Pt4Ni (I4/mmm) was studied in DFT-PBEsol, where its volume equals 14.1 Å3/atom.

V2CoAuNi8 (P-4m2) was studied in MACE-MPA-0 (machine-learned potential), where its softest optical mode frequency at q = 0 (negative if unstable) equals 29.81 cm^-1.

Within SevenNet-0+D3(BJ) (machine-learned potential), SrRhO6I (P312, no. 149) is found to have a C44 of 37.91 GPa, a Poisson's ratio νH in the Hill approximation of 0.327, a speed of sound (longitudinal, polycrystalline) of 5.030 km s⁻¹, a polycrystalline transverse sound velocity of 2.548 km s⁻¹ and a Debye temperature ΘD from the average sound velocity of 350.5 K.

Within HSE06+D3, InGa2TeSe2 (P3m1, no. 156) ((0001)-plane biaxial strain: -1%) is found to have a cell length a of 3.916 Å, a lattice parameter c of 25.51 Å, a density of 5.292 g/cm3, an avg. NN distance rNN of 2.561 Å, a minimum first-shell coordination distance d_min of Se of 2.506 Å and a largest Se–ligand distance in the first coordination shell of 2.612 Å.